Computed values

1. substitutional O₂ on the S site in freestanding single-layer 1T-HfS₂: r²SCAN+rVV10 equilibrium charge state at midgap 0.00 e
2. single Se vacancy in suspended monolayer 2H-WSe₂ subjected to 2% equibiaxial tension: dielectric-dependent range-separated hybrid r²SCAN equilibrium charge state at midgap 0.00 e, q_max (stable charge states) 0.00 e, lowest stable charge state -1 e
3. N interstitial within a freestanding 1T-SnSe₂ monolayer: r²SCAN+rVV10 equilibrium charge state at midgap 0.00 e
4. Ta_W point defect in suspended monolayer 2H-WS₂: r²SCAN+rVV10 equilibrium charge state at midgap -1 e
5. Sn on B's site beside Cl on N's site in free-standing monolayer h-BN: dielectric-dependent range-separated hybrid r²SCAN equilibrium charge state at midgap 0.00 e, q_max (stable charge states) 1 e, lowest stable charge state -1 e
6. extra S atom on the Se side of free-standing Janus monolayer WSSe in the 2H phase: r²SCAN+rVV10 equilibrium charge state at midgap 0.00 e
7. substitutional V on the S site in freestanding monolayer 2H-MoS₂: dielectric-dependent range-separated hybrid r²SCAN equilibrium charge state at midgap 0.00 e, q_max (stable charge states) 1 e, lowest stable charge state -1 e
8. freestanding 1T-SnS₂ monolayer with one Li adatom: rev-vdW-DF2 equilibrium charge state at midgap 1 e
9. Pb-for-In substitution in a freestanding monolayer of InSe: HSE equilibrium charge state at midgap 1 e, q_max (stable charge states) 1 e, lowest stable charge state -1 e
10. Ta on Mo's site in free-standing monolayer 2H-MoTe2: r²SCAN+rVV10 equilibrium charge state at midgap -1 e
11. adjacent Se vacancies in the same plane of free-standing monolayer 1T-ZrSe₂: HSE (remark: a further charge may be stable) equilibrium charge state at midgap 2 e, q_max (stable charge states) 2 e, lowest stable charge state 0.00 e
12. monolayer 2H-MoSe₂:V (free-standing), V on the Mo site with an adjacent vacancy of Se: r²SCAN+rVV10 equilibrium charge state at midgap -1 e
13. substitutional nitrogen on the chlorine sublattice of an unsupported β-ZrNCl monolayer: rev-vdW-DF2 equilibrium charge state at midgap 0.00 e
14. O-on-N defect at an inner N position in a single layer of WSi₂N₄ in vacuum: HSE equilibrium charge state at midgap 1 e, q_max (stable charge states) 1 e, lowest stable charge state -1 e
15. Cl_S in free-standing monolayer 1T-ZrS₂: rev-vdW-DF2 equilibrium charge state at midgap 1 e
16. Ru_Pt in free-standing monolayer 1T-PtSe₂: r²SCAN+rVV10 equilibrium charge state at midgap 0.00 e
17. Ge on Se's site in free-standing monolayer GeSe (puckered): r²SCAN+rVV10 equilibrium charge state at midgap 0.00 e
18. extra S atom on the Se side of free-standing Janus monolayer MoSSe in the 2H phase: rev-vdW-DF2 equilibrium charge state at midgap 0.00 e
19. Se_S in free-standing monolayer 1T-PtS₂: r²SCAN+rVV10 equilibrium charge state at midgap 0.00 e
20. extra Au atom on the surface of free-standing pentagonal monolayer PdSe₂: r²SCAN+rVV10 equilibrium charge state at midgap 0.00 e